## the aqueous conversion of [MoO2(C6H4O2)(C6H5O2)(H2O)]⁻ (distorted octahedral, singlet, ligand bound by 3 phenolic O, protonated at phenolic O) to [MoO(C6H4O2)2(OH)]⁻ (octahedral, singlet, ligand bound by 4 phenolic O), balanced by liquid water; ligand, in any protonation state: catecholate
r2SCAN-D4/SMD//B3LYP-D4 with no outer waters results
remark: not checked against measurements
Gibbs energy change under standard-state conditions at 25 °C: -9.7 kJ mol⁻¹

## the reaction Hf(cyclo[CCHCHCHCH])Cl* → HfCl* + cyclo[CCHCHCHCH]* on Hf/N-terminated HfN(100)
rev-vdW-DF2 results
remark: this method puts whole depositions too far uphill
reaction energy E_rxn, non-interacting separate adsorbates: 1.88 eV

## amorphous multicomponent oxide with In, Ga and Zn cations in a mole ratio of 1:2:1, Ga atom (neighbours O at 1.84, 1.89, 1.94, 2.04 and 2.04 Å; nearest metal Zn at 2.83 Å; 4.02 Å from the defect) at an O vacancy with one H 2.0 Å away (charge 0; as H on metal; the missing O was bonded to 2 Ga and 1 Zn; the metals nearest to the vacant site are Ga at 1.6 Å, Zn at 2.1 Å, Ga at 2.3 Å, Ga at 3.1 Å and Zn at 3.1 Å)
HSE06 on r2SCAN geometries results
remark: a learned potential made the glass; this form is never the stable one in HSE06
l = 0 component of the spin population in the atom's PAW augmentation sphere: 0.001 electrons
p component of the local spin magnetization in the PAW sphere: 0.002 electrons
d component of the site-projected spin magnetisation (PAW sphere): 0.001 electrons

## InAlP2 (P-4m2) with 6.25% of the P sites occupied by Se (1.4×10²¹ cm⁻³), ordered alloy supercell, periodic charge-neutral doping, pristine r2SCAN lattice constants, SOC not included
DFT-r2SCAN results
remark: the same calculation in HSE06 missed its lab check
calculated band gap change of the undoped host at the same electron concentration in a jellium background: -0.021 eV

## 4H-SiC in P63mc, Mg on Si's site next to Si on C's site, on the hexagonal site of Si and the quasi-cubic site of C, net spin 1 μB at charge +1 and 0 μB at charge 0, in a metastable form at charge 0
DFT-HSE06 results
remark: it has rearranged away from the named sites; one charge is never the lowest (negative U)
transition level ε(+/0) measured from the VBM: 0.87 eV
donor ionization energy (+/0): 2.27 eV

## bare GaN(10-10), C atom (bonded to 3 F and C; one of 2 alike) of intact adsorbed hexafluoroacetylacetone (enol), coverage 1.01 per nm²
HSE06 ΔSCF on r2SCAN+rVV10 geometries results
remark: not checked against measurements; at best metastable, as a reacted form is lower; less sure, as electrons probably drifted into a level that the hole pulls down
C 1s BE shift relative to the free Hhfac molecule (C bonded to 3 F and C), 2-atom average: -2.01 eV

## NiSi2 in Fm-3m, V_Ni–C complex
RPBE on rescaled r2SCAN geometries results
remark: not checked against measurements
log10 of the vacancy concentration per host atom required to trap 50% of the C at 100 °C: -19.4
log10 of the vacancy concentration per host atom required to trap 50% of the C at 400 °C: -10.7
log10 of the vacancy concentration per host atom required to trap 50% of the C at 800 °C: -6.8

## MgO in Fm-3m, sodium-hydrogen pair (Na_Mg–H_i), charge -1, spin 1/2, about C3v symmetry, nucleus: Mg with 6 O at 1.98 to 2.12 Å, 3.53 Å from the atom with the most spin, mean of 3 alike
r2SCAN on HSE06 geometries results
remark: this charge is never the stable one
CQ(²⁵Mg): -7.42 MHz
local spin population from Voronoi analysis: 0.003 electrons

## Ga7AlAs8 in F-43m, interstitial Mn, an ordered alloy
DD-RSH-CAM results
remark: a lower state may be missing; this method missed its lab check on levels
no-phonon line energy for hole trapping by the defect in charge state +1: 1.43 eV
Franck–Condon shift for hole capture at charge +1: 0.46 eV
photoluminescence peak energy for radiative recombination of a valence-band hole with the defect in charge state +1: 0.97 eV
full width at half maximum of the emission band at 300 K for hole capture at charge +1: 0.37 eV

## InGaZnO4 in P2/m, fluorine-fluorine pair (F_O–F_i), no cation disorder, O site with first shell of 2 Ga + 2 Zn at mean distance 1.99 Å, net spin moment 1 μB in charge state +1 and 0 μB in charge state 0
HISS + one-dimensional multiphonon theory with HSE06 coupling results
remark: near or past the s-wave limit, so it only shows fast capture; such values missed their lab check badly, and real capture can be far faster
direct multiphonon-emission cross section for valence-band hole capture at 300 K, q = 0: 8.4e-15 cm²

## 2-atom niobium cluster on the (0001) surface of titanium, most stable flat-lying geometry
DFT-PBEsol results
remark: includes a change of the slab's own moment; the program warned about an electronic state; the slab's magnetism may be an artefact
d_min(Nb-Nb) in the cluster: 2.33 Å
nearest-neighbour distance to surface Ti: 2.53 Å
sum of the Hirshfeld spin moments of the cluster atoms: 0.0 μB
energy to detach the cluster from the support with its shape held frozen (positive if bound): 8.91 eV

## (2×1)-reconstructed Si(100) surface with each dimer atom capped by a single H, band of the Hf-O stretch of O bonded to C and Hf (mixed with the O-C stretch of CH3 bonded to O; 2 modes per cell) at the reacting site after the step Si-H* + Hf(OMe)4 → Si-Hf(OMe)3* + MeOH, A_cell = 1.2 nm²
DFT-PBEsol results
remark: not checked against measurements; the product may have lower forms
out-of-plane IR intensity per cell: 3.1 km/mol

## ordered Hf0.5Zr0.5O2 in Pc, silicon-strontium pair (Si_Hf–Sr_Hf), polar orthorhombic phase, Hf and Zr in alternate (001) planes, charge -1, spin 1/2, about C1 symmetry, nucleus: Zr with 7 O at 2.06 to 2.34 Å, 2.15 Å from the atom with the most spin
DFT-HSE06 results
remark: this charge is never the stable one; the isotropic part lacks core polarization
⁹¹Zr anisotropic hyperfine coupling constant b (A∥ = a + 2b): -2.80 MHz

## SiH3Cl adsorbed on Si-terminated Mo3Si(110) precovered with 8.9 Cl per nm², 1.35 nm² cell
optB88-vdW//rev-vdW-DF2 results
remark: the same calculation in rev-vdW-DF2 missed its lab check on clean surfaces; it binds differently on the clean surface
shift in adsorption energy vs. the clean surface (positive if weaker): 1.14 eV

## breaking of the germanium–germanium bond in Ge(GeH3)3-GeH3 (a molecular model of germanium) by the HF2⁻ anion with the NH4⁺ cation in water, reactants plus 3 explicit H2O, preformed etchant complex conc. 1 M, direct non-adduct route
LC-ωPBE-D3(BJ)/SMD//B3LYP-D4 results
remark: this method missed its lab check; ωB97M-V's barriers for Ge and SiGe are far above those from measured etch rates
ΔG‡(25 °C, largest rise from reactants or any earlier minimum): 184.7 kJ mol⁻¹
per-bond log10 TST rate (rate in s⁻¹) for 1 M preassociated etchant at T = 25 °C: -19.6

## ordered Mg0.5Zn0.5Se in P-4m2, potassium substituting for zinc, alloy with an ordered atomic arrangement
r2SCAN+rVV10 results
number of singly occupied orbitals in the 0 charge state: 1
number of singly occupied orbitals in the -1 charge state: 0.0